First-principles data

C1 N2 Nb2 Zr1 (I4/mmm, #139), constrained to the Hf₂ZrCN₂ lattice
functional: DFT-PBEsol
density of states within about 0.2 eV of the Fermi level: 0.412 states/eV per atom
Drude plasma energy (mean over directions): 6.861 eV
Drude plasma energy (in the basal plane): 8.026 eV
Drude plasma energy (along c): 3.519 eV
resistivity times mean free path, ρλ (mean over directions): 7.997 10⁻¹⁶ Ω m²
resistivity times mean free path, ρλ (in the basal plane): 6.007 10⁻¹⁶ Ω m²

Ni5 Pt1 Si3 (Amm2, #38), -2.4% (001) biaxial strain
functional: DFT-PBEsol
density: 9.289 g/cm³
mean distance to the nearest neighbour: 2.273 Å
shortest distance from Pt to its first shell of neighbours: 2.330 Å
strain normal to the (001) plane: 3.197 %